Compound, System, Method, Remark, Result
an O vacancy with added S near the interface of amorphous Al2O3 on amorphous InGaZnO4, 1.5 Å into the amorphous InGaZnO4 from interface 1, HSE06, one site in one model; this method missed its lab check, "isotropic 17O hyperfine splitting constant of the atom bearing the most spin density, in the +1 charge state -80.7 MHz"
interstitial O near the interface of amorphous HfO2 on amorphous In3GaZn2O8, "1.8 Å into the amorphous In3GaZn2O8 from interface 1, bonded to 1 Hf + 1 O at charge +2, bonded to 1 Hf + 2 Zn at charge -2", HSE06, one site in one model; its depth differs with its charge; this method missed its lab check, "isotropic 17O hyperfine splitting constant of the atom bearing the most spin density, in the +1 charge state -51.4 MHz"
an O vacancy with added N near the interface of amorphous SiO2 on amorphous InGaZnO4, 0.3 Å into the amorphous SiO2 from interface 1, HSE06, one site in one model; this method missed its lab check, "isotropic 17O hyperfine splitting constant of the atom bearing the most spin density, in the +2 charge state -44.9 MHz"
a Ga vacancy with added 2 H near the interface of amorphous Al2O3 on amorphous InGa3Zn2O8, 2.2 Å into the amorphous InGa3Zn2O8 from interface 1, HSE06, one site in one model; this method missed its lab check, "isotropic 17O hyperfine splitting constant of the atom bearing the most spin density, in the +2 charge state -52.9 MHz"
interstitial O near the interface of amorphous Al2O3 on amorphous InGaZn4O7, "1.4 Å into the amorphous Al2O3 from interface 2, bonded to 2 Al + 1 In at charge +1, bonded to 2 Al + 1 In at charge -2", HSE06, one site in one model; the defect moves or rebonds away from this site; this method missed its lab check, "isotropic 17O hyperfine splitting constant of the atom bearing the most spin density, in the +1 charge state -55.2 MHz"
interstitial-type O defect near the boundary of non-crystalline HfO2 on non-crystalline InGaZnO4, "distance to interface 1 = 3.9 Å, in a-HfO2, local coordination 3 Hf + 1 O at q = +2, 3 Hf at q = -2", HSE06, one site in one model; this method missed its lab check, "isotropic 17O hyperfine splitting constant of the atom bearing the most spin density, in the +1 charge state -54.0 MHz"
an O dangling bond (backed by three Hf) near the interface of amorphous HfO2 on monolayer MoS2, 1.5 Å into the amorphous HfO2 from interface 2, HSE06+D3(BJ), one site in one model; this method missed its lab check, "isotropic 17O hyperfine splitting constant of the atom bearing the most spin density, in the 0 charge state -56.7 MHz"
a Zn vacancy with added 2 H near the interface of amorphous HfO2 on amorphous InGaZn4O7, 2.2 Å into the amorphous InGaZn4O7 from interface 1, HSE06, one site in one model; the passivant doesn't stay bonded at the defect; the defect moves or rebonds away from this site; this method missed its lab check, "isotropic 17O hyperfine splitting constant of the atom bearing the most spin density, in the +3 charge state -53.2 MHz"